{"formula": "Bi2FeAlO6", "sg": "R3, no. 146", "case": "Pb-for-Bi substitution (site 2 of 2), 1 in every 6 substituted", "xc": "PBE+U", "total spin magnetic moment of the cell [Bohr magnetons]": 14, "largest local magnetic moment (spin contribution) [Bohr magnetons]": 3.874}
{"formula": "Ta2VC3", "sg": "Immm", "case": "(010) surface, 4.4 Å film", "xc": "optB88-vdW", "remark": "doubtful: it includes the strain energy of another functional's geometry", "E_surf [J m⁻²]": 1.81}